HfZrC2 (P4/mmm) by r²SCAN → elongation of the crystal's equilibrium form 1.01, equilibrium morphology flatness 1, ⟨γ⟩_Wulff 1.781 J m⁻², 5 nm particle formation energy -0.828 eV atom⁻¹, sphericity (Wulff construction) 0.81
InSbTe2 (R3m) by r2SCAN+rVV10 → elongation of the crystal's equilibrium form 1, equilibrium morphology flatness 1.25, Wulff area ratio A_{hkl}/A_total for the dominant form 30 %, ⟨γ⟩_Wulff 0.327 J m⁻², 5 nm particle formation energy -0.070 eV atom⁻¹, sphericity (Wulff construction) 0.95